DFT results

* Rh9La3B2As in P-3m1: r²SCAN unscreened Drude plasma frequency ħω_p 2.70 eV, minimum Drude plasma frequency over polarization directions 2.58 eV, lowest plasmon frequency 12.19 eV, fraction of incident sunlight absorbed by an opaque specimen 48 %, daylight transmission at 10 nm thickness 23 %, hyperbolic window width 0.00 eV
* La2Pd2Ga in P4/mbm: r²SCAN reflectivity at 450 nm 45 %, reflectivity at 550 nm 49 %, reflectivity at 633 nm 54 %, reflectivity at 650 nm 55 %
* RbIn2AcI6 in R3: r²SCAN+rVV10 hull distance 96 meV per atom, atomization energy per atom 3.08 eV per atom, crystal density 4.42 g/cm^3, formation energy with SOC -1.191 eV per atom
* ZnTiWP3O12 in R3c: r²SCAN+U shifted to the HSE06 gap refractive index for 589 nm light polarised normal to the c axis 1.87, refractive index nc at 589 nm 1.65
* Co6La12Ca in Im-3: r²SCAN magnetic moment 0.03 Bohr magnetons per atom
* PdSrGe in P2_13: r²SCAN Fermi-level density of states 0.21 per eV per atom
* Rh2Ta in I4_1/amd: r²SCAN mean Bader basin volume V_Bader of Ta 12.8 Å3, mean Bader basin volume V_Bader of Rh 15.9 Å3
* Ir2Rh3Mn2 in C2/m: r²SCAN mean Bader basin volume V_Bader of Mn 9.7 Å3, mean Bader basin volume V_Bader of Rh 14.6 Å3, mean Bader basin volume V_Bader of Ir 16.7 Å3
* HgPd4LiP in P4/mmm: r²SCAN Fermi-level density of states 0.23 per eV per atom
* Sc5S2 in C2/c: r²SCAN Sc 3d electron count per atom (filled states) 1.9, DOS-weighted average of E − EF over occupied Sc 3d states -1.43 eV, S 3p electron count per atom (filled states) 4.7, DOS-weighted average of E − EF over occupied S 3p states -5.50 eV
* Sr2BiNiO6 in I4/m: r²SCAN+U average partial charge on strontium by Bader partitioning 1.63 e, average partial charge on bismuth by Bader partitioning 2.54 e, average partial charge on nickel by Bader partitioning 1.50 e, average partial charge on oxygen by Bader partitioning -1.22 e
* Y6IO12 in R-3: r²SCAN yttrium electric field gradient (Vzz) -12.1 ×10²¹ V/m², (Vxx − Vyy)/Vzz at the Y site 0.31, iodine electric field gradient (Vzz) -2.30 ×10²¹ V/m², (Vxx − Vyy)/Vzz at the I site 0.00, magnitude of e²qQ/h at the I site 38.3 MHz, highest ν_NQR(I) 11.5 MHz
* AgPt2Hf in I4/mmm: r²SCAN CIELAB lightness 77, a* 0.00, b* value -2, chroma (C*ab) 2
* Fe2AuBr8 in C2/m: r²SCAN+U+rVV10 electron band mass 6.70 m_0
* V2MnFe in P4/mmm: r²SCAN interband imaginary permittivity ε″ at 3 eV 21, interband imaginary permittivity ε″ at 5 eV 9.6
* Ni9Sc2Ca in R-3m: r²SCAN calcium electric field gradient (Vzz) 2.36 ×10²¹ V/m², (Vxx − Vyy)/Vzz at the Ca site 0.00, magnitude of e²qQ/h at the Ca site 2.32 MHz, highest ν_NQR(Ca) 0.498 MHz, scandium electric field gradient (Vzz) 0.85 ×10²¹ V/m², (Vxx − Vyy)/Vzz at the Sc site 0.00